With HSE06 on r2SCAN geometries, we obtain for a Zn atom (neighbours O at 1.94, 2.00, 2.11, 2.28 and 2.41 Å; nearest metal Ga at 2.93 Å; 4.37 Å from the defect) at an O vacancy (charge +1; the missing O was bonded to 2 Ga and 1 Zn; nearest metals Ga at 1.8 Å, Zn at 2.2 Å, Ga at 2.3 Å, Zn at 3.1 Å and Ga at 3.1 Å) in amorphous In-Ga-Zn oxide (In:Ga:Zn = 1:3:6) (remark: a learned potential made the glass; it may ionize in a larger cell; this form is never the stable one in HSE06) a s-projected atomic spin population (PAW sphere) of 0.004 electrons, a p component of the local spin magnetization in the PAW sphere of 0.000 electrons and a n_d↑ − n_d↓ in the atom's PAW sphere of 0.000 electrons.
With optB88-vdW//r2SCAN+rVV10, we obtain for the reaction [C2H5O]* + Hf(OtBu)4 → OtBu* + [C2H5O]Hf(OtBu)3 (Hf(OtBu)4 = tetrakis(tert-butoxo)hafnium) at a full inhibitor layer of ethanol (bound by EtOH → C2H5O* + ½ H2; 6.7 per nm²), less one molecule per cell, on bare W(110) (1.48 nm² cell) (remark: not checked against measurements; from a constrained structure, not a true saddle; the reference layer relaxed to a lower form) an apparent activation energy relative to the separated reactants of 3.65 eV and a surface reaction barrier starting from the adsorbed state of 4.85 eV.
Calculations on the reaction Al(CH3CH(CH2)CH3)I* → Al(CH3CH(CH2)CH3)* + I* on Al-terminated θ-CuAl2(001) with optB88-vdW//rev-vdW-DF2 (remark: the same calculation in rev-vdW-DF2 missed its lab check; the top lies below the separated reactants or products) yield a reaction barrier measured from the adsorbed reactant of 0.29 eV.
With harmonic transition-state theory on r2SCAN+rVV10//rev-vdW-DF2, we obtain for the elementary step Ta(NH)I(ad) → TaI(ad) + NH(ad) on ε-TaN(10-11) terminated by N atoms (remark: the same calculation in rev-vdW-DF2 missed its lab check on barriers; the saddle has no imaginary mode on a rigid slab) a log10 k_fwd (s⁻¹) at 200 °C of 3.0, a log10 k_fwd (s⁻¹) at 300 °C of 4.6, a log10 k_fwd (s⁻¹) at 400 °C of 5.8 and a 300 °C reverse rate constant per site at unit coverages, log10(k/s⁻¹) of 7.7.